{"formula": "hydroxylated monoclinic HfO2(-111) with 2.3 terminal and 2.3 bridging OH/nm²", "case": "reaction O-H* + Sb(OEt)3 → O-Sb(OEt)2* + EtOH (first ligand exchange), 1.31 nm² cell", "xc": "transition-state theory on RPBE//r2SCAN+rVV10", "remark": "r2SCAN+rVV10 missed its lab check on barriers; crowded by its periodic images; other bonds change too; the saddle may be that of another motion", "log₁₀ of the first-order rate constant for reaction from the adsorbed state, in s⁻¹, at 100 °C": 7.5, "log₁₀ of the first-order rate constant for reaction from the adsorbed state, in s⁻¹, at 200 °C": 8.8, "log₁₀ of the first-order rate constant for reaction from the adsorbed state, in s⁻¹, at 300 °C": 9.7, "log₁₀ of the first-order rate constant for reaction from the adsorbed state, in s⁻¹, at 400 °C": 10.3}
{"formula": "amorphous ternary oxide containing gallium and zinc in a mole ratio of 1 to 5", "case": "Zn atom (bonded to 4 O; 2.87 Å from the defect) at an O vacancy holding two H (charge 0; as two H on metals; the missing O was bonded to 4 Zn; nearest metals Zn at 1.6 Å, Zn at 2.1 Å, Zn at 2.1 Å, Zn at 2.7 Å and Zn at 3.5 Å)", "xc": "LAK on r2SCAN geometries", "remark": "such values missed their lab check; a learned potential made the glass; includes a lasting rearrangement of the glass", "⁶⁷Zn quadrupolar coupling constant C_Q [MHz]": 17.5}
{"formula": "β-Ga2O3", "sg": "C2/m", "case": "N on O's site next to Sn on Ga's site, charge +1, spin 1/2, on the Ga site with 6 O at a mean 2.00 Å and the O site with 3 Ga at a mean 1.87 Å, about Cs symmetry, nucleus: O with 3 Ga at 1.84 to 1.97 Å, 2.91 Å from the atom with the most spin", "xc": "HSE06", "p-projected spin magnetization within the atom's PAW sphere [electrons]": 0.025}
{"formula": "intermediate of HF/H3O⁺-mediated Ti-O bond scission in Ti(OH)3-OTi(OH)3, a cluster model of TiO2, in aqueous solution", "case": "3 further explicit waters, etchant at 1 mol/L, its parts already together, a path on which the metal first binds the new group; at this point: with the bond whole and a new group other than water on the metal", "xc": "B3LYP-D4/C-PCM", "Ti(central)–O(leaving) bond length [angstrom]": 1.735, "Ti–F bond distance (new bond) [angstrom]": 1.834, "bond angle between the newly attached and departing groups [°]": 104}
{"formula": "hydroxylated hexagonal La2O3(0001) surface at a coverage of 10.0 OH nm⁻²", "case": "Cl atom (in Cl2HSi; bonded to Si; accepting an H bond from O; one of 2 alike) of reacted SiHCl3 (split into Cl2HSi (on O) and Cl (on La)), coverage 0.83 per nm²", "xc": "r2SCAN on r2SCAN+rVV10 geometries", "remark": "one of several forms of this termination; the surface is metastable, as it has a lower form; other products may be lower", "ground-state Bader charge of Cl [e]": -0.76, "highest minus lowest initial-state Cl 2p3/2 core-level shift (CLS) among like atoms [eV]": 0.09}
{"formula": "P diffusion along the Cu(111)/Si-terminated 3C-SiC(111) coincidence interface", "case": "matched at 13:9 surface cells, rotated by 13.9°, SiC strained by -1.4% and -1.4%", "xc": "RPBE", "remark": "the same calculation in r2SCAN missed its lab check; an idealized interface; may depend on the cell's width", "activation energy in the easiest direction minus the bulk value [eV]": 0.65, "effective boundary activation energy with segregation, Qgb + E_seg, minus the bulk activation energy (lowest-Q direction) [eV]": -0.17}
{"formula": "single indium atom on the (100) face of copper", "xc": "transition-state theory on PBEsol with r2SCAN+rVV10's prefactor", "remark": "the same calculation in r2SCAN+rVV10 missed its lab check on barriers; the prefactor is assumed, and may be tenfold off", "rate per path of the adatom exchange mechanism with a surface-layer atom at 25 °C [s⁻¹]": 0.00083, "rate per path of the adatom exchange mechanism with a surface-layer atom at 100 °C [s⁻¹]": 1.0, "rate per path of the adatom exchange mechanism with a surface-layer atom at 250 °C [s⁻¹]": 3500, "rate per path of the adatom exchange mechanism with a surface-layer atom at 400 °C [s⁻¹]": 320000}
{"formula": "the aqueous cleavage of the Si-C bond of Si(OH)3-CF3 (a cluster model of a low-k film, as made or after a plasma) by OH⁻", "case": "3 further explicit waters, etchant at 1 mol/L, associative path", "xc": "r2SCAN-D4/SMD//B3LYP-D4", "remark": "this method missed its lab check; the change with temperature is unreliable", "log₁₀(k_TST/s⁻¹) per bond (80 °C, [etchant] = 1 M)": 5.5}
{"formula": "cyclo[CH2CH2CH2CH2CH2]/η2-CuAl(001), Al/Cu termination, axes b < c < a", "xc": "r2SCAN+rVV10//rev-vdW-DF2", "remark": "the same calculation in rev-vdW-DF2 missed its lab check", "energy of adsorption (negative = exothermic) [eV]": -0.43, "formation energy referenced to gas-phase CH4 and H2 [eV]": 3.50}
{"formula": "Si2H6* → SiH3SiH2* + H* on Cl-precovered, Si-terminated tetragonal MoSi2(112) (4.8 Cl/nm²)", "case": "1.24 nm² cell", "xc": "rev-vdW-DF2", "remark": "not checked against measurements; the surface itself rearranges; the layer rearranges into a higher form than its reference, and a lower one may exist", "reaction energy relative to isolated adsorbed species, without coadsorbate interactions [eV]": -0.37}
{"formula": "the reaction Co(tmeda)Cl2* + O* → Co(CH3N(CH3)CH2CHN(CH3)CH3)Cl2* + OH* on Co(0001)", "case": "tmeda: tetramethylethylenediamine", "xc": "harmonic transition-state theory on optB88-vdW//rev-vdW-DF2", "remark": "the same calculation in rev-vdW-DF2 missed its lab check on barriers; the barrier may be far too high, as the path may not begin at the reactant's lowest pose; further bonds break past the saddle", "log10 of the reverse rate constant in s⁻¹ at 300 °C, per site at unit coverages": 2.4}
{"formula": "amorphous ternary oxide containing indium and gallium in a mole ratio of 1 to 1", "case": "In atom (bonded to 5 O; to 6 O without the defect; 2.63 Å from the defect) at an O vacancy (charge 0; the missing O was bonded to 3 In and 1 Ga; nearest metals Ga at 1.6 Å, In at 2.1 Å, In at 2.6 Å, In at 2.6 Å and Ga at 3.6 Å)", "xc": "HSE06 on r2SCAN geometries", "remark": "such values missed their lab check, which had only other elements; a learned potential made the glass", "¹¹⁵In NQCC (C_Q) [MHz]": -498}
{"formula": "reaction Rh(EtCp)(chd)* + O* → Rh(cyclo[C(CHCH3)CHCHCHCH])(chd)* + OH* on Rh(100)", "case": "chd: 1,3-cyclohexadiene", "xc": "harmonic transition-state theory on optB88-vdW//rev-vdW-DF2", "remark": "the same calculation in rev-vdW-DF2 missed its lab check on barriers; a bond is so stretched that an adsorbate may be little more than its pieces; an adsorbate's ring lies on the surface, and has nearly left its metal", "log10 of the reverse rate constant in s⁻¹ at 300 °C, per site at unit coverages": -20.0}
{"formula": "the reaction SiH2I2* → SiH2I* + I* on Ru/Si-terminated CsCl-type RuSi(110) precovered with 7.2 Cl per nm²", "case": "0.97 nm² cell", "xc": "optB88-vdW//rev-vdW-DF2", "remark": "the same calculation in rev-vdW-DF2 missed its lab check on clean surfaces' barriers; the surface itself rearranges; only an estimate, as no saddle converged; it binds differently on the clean surface; the clean surface's value is doubtful", "change in transition-state energy from the clean surface, with both energies relative to the gas [eV]": 1.12}
{"formula": "α-Al2O3", "case": "complex formed by La substituting for Al and Si substituting for Al, charge 0, spin 1/2, about C1 symmetry, nucleus: O with 2 Al at 1.71 to 1.80 Å and 1 La at 2.09 Å, 2.35 Å from the atom with the most spin", "xc": "HSE06", "remark": "this charge is never the stable one", "¹⁷O isotropic hyperfine coupling constant [MHz]": -102, "anisotropic part b of the ¹⁷O hyperfine interaction (A∥ = a_iso + 2b) [MHz]": -14.2, "¹⁷O NQCC [MHz]": 2.99, "asymmetry parameter η": 0.58, "Voronoi spin population of the atom [electrons]": 0.109, "l = 0 projected spin population in the atom's PAW sphere [electrons]": 0.011}
{"formula": "adlayer of C2H5 on the Al termination of Ni2Al3(10-11)", "case": "1.21 nm² cell", "xc": "rev-vdW-DF2", "work function for an areal density of 6.6 adsorbates per nm² [eV]": 4.16, "mean Bader charge per adsorbate at 6.6 per nm² [e]": -0.71, "work function for an areal density of 8.3 adsorbates per nm² [eV]": 4.25, "mean Bader charge per adsorbate at 8.3 per nm² [e]": -0.69}
{"formula": "Mo3Si", "sg": "Pm-3n", "case": "Nb substituting for Si", "xc": "r2SCAN", "remark": "not checked against measurements", "defect formation energy of dissolved Nb, chemical potentials fixed by bulk Nb and bulk Si [eV]": 2.28}
{"formula": "H3O⁺ attack on Si(SiH3)2F-SiH3 (a molecular model of silicon) in water with hydrolysis of the Si–Si bond", "case": "3 further explicit waters, etchant at 1 mol/L, an alternative to the lowest path found, direct path with no adduct", "xc": "PBE0-D3(BJ)/SMD//B3LYP-D4", "remark": "this method missed its lab check; probably too high, as the hydronium must stay beside the bond", "ΔG‡ at 25 °C (maximum rise in G from the reactants or any prior minimum) [kJ/mol]": 164.5}
{"formula": "substitutional zinc (Zn_Hf) near the interface in an amorphous HfO2-on-In3GaZn2O8 stack, both layers amorphous", "case": "0.9 Å into the amorphous HfO2 from interface 2, at a site bonded to 8 O", "xc": "HISS", "remark": "one site in one model; includes a wider rearrangement of the stack; involves a charge at which the stack's own anions bond to each other; not converged with the cell's size; the same calculation in HSE06 missed its lab check", "ε(+2/0) − E_VBM, a-In3GaZn2O8 [eV]": 1.35}
{"formula": "MoO2F2(g) + CH3CH(CH3)OH(g) → MoO2(CH3CH(CH3)O)F(g) + HF(g)", "xc": "ωB97X-D3(BJ)", "activation entropy at 298 K and 1 bar relative to the separated reactants on the singlet surface [J/(mol K)]": -177.5, "ΔZPE‡ (singlet, relative to separated reactants) [kJ/mol]": -5.0}
{"formula": "In-Ga-Zn oxide (amorphous, 2:3:1 metal atomic ratio)", "case": "O atom (neighbours Ga at 1.86 Å (which has 3 O), Ga at 1.90 Å (4 O), In at 2.48 Å (5 O); 3.23 Å from the defect) at an O vacancy holding one H (charge 0; as H on metal; the missing O was bonded to 1 In, 2 Ga and 1 Zn; nearest metals Ga at 1.9 Å, Zn at 2.1 Å, Ga at 2.5 Å, In at 2.7 Å and Ga at 3.3 Å)", "xc": "LAK on r2SCAN geometries", "remark": "not checked against measurements; a learned potential made the glass; it may ionize in a larger cell; this form is never the stable one in HSE06", "isotropic hyperfine interaction constant of the ¹⁷O nucleus [MHz]": -105, "oxygen-17 principal hyperfine parameter A of smallest magnitude [MHz]": -92.0, "principal ¹⁷O hyperfine coupling constant of intermediate magnitude [MHz]": -93.0, "largest-magnitude principal value of the ¹⁷O hyperfine tensor [MHz]": -131}
{"formula": "the reaction SiH4* → SiH3* + H* on Ir(211) precovered with 14.6 F per nm²", "case": "1.09 nm² cell", "xc": "harmonic transition-state theory on optB88-vdW//rev-vdW-DF2", "remark": "the same calculation in rev-vdW-DF2 missed its lab check on clean surfaces' barriers; the layer rearranges into a lower form than its reference; it may split as it lands; the layer has a lower arrangement that the search missed; counts from the reactant's rearranged layer; the top may be too high, as its layer is in a higher form than the reactant's; the barrier may be too low, as DFT didn't follow the whole path", "log10 of the forward rate constant in s⁻¹ at 200 °C": 2.4, "log10 of the forward rate constant in s⁻¹ at 300 °C": 4.1, "log10 of the forward rate constant in s⁻¹ at 400 °C": 5.4}
{"formula": "a 4-atom Bi cluster on bare InP(110)", "case": "lowest flat-lying form", "xc": "r2SCAN+rVV10", "minimum intra-cluster Bi-Bi bond length [angstrom]": 3.05, "shortest adsorbate–P(surface) distance [angstrom]": 2.63, "cluster charge by Bader (QTAIM) partitioning [e]": 0.41, "cluster net spin magnetic moment from Hirshfeld analysis [Bohr magnetons]": 0.0, "adhesion energy of the cluster to the support, without cluster relaxation energy (positive = attractive) [eV]": 5.55}
{"formula": "AlN(10-10) with every surface Al capped by one NH2 and every surface N by one H", "case": "reaction N-H* + Si2Cl6 → N-Si(SiCl3)Cl2* + HCl (first ligand exchange; SiCl3 = trichlorosilyl), 0.93 nm² cell", "xc": "r2SCAN+rVV10", "remark": "this method missed its lab check on barriers; the saddle may be that of another motion", "barrier height ΔE‡ referenced to the adsorbed reactant state [eV]": 0.39, "E(TS) − E(separated reactants) [eV]": -1.01, "back-reaction barrier from the surface-bound products [eV]": 0.90, "overall energy barrier including desorption (largest rise from any state to a subsequent one) [eV]": 1.57}